Compound  Case  Theory  Quadrupole coupling eQVzz/h of ⁶⁷Zn [MHz]  Field-gradient asymmetry η  Net spin on the atom (in its Voronoi cell) [electrons]  Net s spin on the atom (in its PAW sphere) [electrons]  Net d spin on the atom (in its PAW sphere) [electrons]
ZnO  silver–vacancy complex (Ag<sub>Zn</sub>–V<sub>O</sub>), charge +2, spin 1/2, about Cs symmetry, nucleus: Zn with 4 O at 1.95 to 2.00 Å, 3.07 Å from the atom with the most spin, mean of 2 alike  HSE  -9.91  0.55  0.005  -0.001  0.005